Compound  Space group  Case  Method  Remark  Spring constant for stretching between vanadium and the closest nitrogen atom [eV/Å²]  V–N stretching force constant for the 2nd to 4th nearest N atoms [eV/Å²]
wurtzite InN  P63mc  V on In's site, charge +2  PBEsol  from a small supercell, whose images affect the defect strongly; the host's gap nearly or wholly closes in this functional  12.2  10.6